Crystal & Symmetry & Case & Method & Remark & Result \\
\hline
W2IrNi & Pmm2 & +3% uniaxial strain along [100] & PBEsol+DMFT & - & largest lasting moment of a d shell in the paramagnet 0.074 μB; largest instantaneous moment of a d shell 1.063 μB; mass enhancement of the quasiparticles 1.105 \\
BaSr2In3Sn3H3 & R3 & - & DFT (LDA) & - & formation energy -0.52 eV per atom \\
C2INO & P-1 & at 4 GPa & rVV10 & without LO-TO splitting & highest zone-center phonon frequency 2184 cm⁻¹ \\
Al3PAs2 & P3m1 & - & DFT-r2SCAN & - & lattice constant a 3.965 Å; lattice constant c 9.714 Å; density 3.287 g/cm³; mean distance to the nearest neighbour 2.412 Å; shortest distance from P to its first shell of neighbours 2.372 Å; longest distance from P to its first shell of neighbours 2.407 Å \\